layered hexagonal (held flat) ZnS with Ca on 4.17% of the cation sites, stress-free, one quasi-random Zn46Ca2S48 cell | r2SCAN (remark: not checked against measurements) | a lattice parameter: 3.957 Å | cell length c: 5.995 Å
Mg-doped rock-salt CaO (4 Mg replacing Ca in 16 formula units), unstressed Cm phase, single quasi-random configuration, pseudocubic frame with a ≤ b ≤ c | PBEsol (remark: not checked against measurements) | unit cell parameter a: 4.639 Å | lattice parameter b: 4.639 Å | unit-cell dimension c: 4.663 Å | V<sub>f</sub>.u.: 25.08 Å³ | max. cell-angle deviation from 90°: 0.1 °
rock salt AlN with Sr on 4.17% of the cation sites and Hf on 4.17% of the cation sites, stress-free, one quasi-random Al44Sr2Hf2N48 cell | r2SCAN (remark: not checked against measurements) | a lattice parameter: 4.134 Å
layered hexagonal AlN co-doped with 4.17 cat% Zn and 4.17 cat% Sn, held flat, zero stress, one Al<sub>44</sub>Zn<sub>2</sub>Sn<sub>2</sub>N<sub>48</sub> special quasirandom structure (SQS) | LDA (remark: not checked against measurements) | a lattice parameter: 3.294 Å | cell length c: 4.173 Å